According to r2SCAN meta-GGA, Ag/Ta has a specific interface energy σ_int of 0.917 J m-2 and an interfacial work of separation of 2.564 J m-2.
According to r2SCAN meta-GGA, TiN/Cd2SeTe(001) has an energy per unit interface area of 1.25 J m-2.
According to r2SCAN meta-GGA, YGa6/ZnO(0001) has an energy per unit interface area of -0.17 J m-2.
According to r2SCAN meta-GGA, Ba/AlN(0001) has an energy per unit interface area of 1.50 J m-2.